Simulation summary

Cu(iPr-amd) adsorbed on Al/Cu-terminated θ-CuAl2(101), iPr-amd: N,N'-diisopropylacetamidinate by rev-vdW-DF2 => longest C-N bond length within the adsorbate 1.51 Å